Compound & Case & Method & Remark & Result \\
\hline
hydroxylated bixbyite In$_2$O$_3$(111) surface with 3.4 bridging OH groups per nm² & surface In atom (bonded to 5 O; 1.5 Å below the adsorbate-free surface's top heavy atom) beside the adsorbed product of the step O-H* + Hf(NEtMe)4 → O-Hf(NEtMe)3* + HNEtMe, coverage 0.56 per nm² & r2SCAN ΔSCF on r2SCAN+rVV10 geometries & its lab check passed, but had no case like this; the product may have lower forms & initial-state part of BE(In 3d5/2) − BE(substrate In 3d5/2) 0.38 eV \\
bare Si(100), with buckled dimers (p(2×2)) & In atom (bonded to 2 Si of the surface) of reacted InCl3 (split into In (on Si) and 3 × Cl (on Si)), coverage 0.85 per nm² & r2SCAN ΔSCF on r2SCAN+rVV10 geometries & not checked against measurements; other products may be lower & In 3d5/2 XPS shift due to initial-state effects, relative to In with 3 bonded Cl neighbors in InCl$_3$ vapor -0.67 eV \\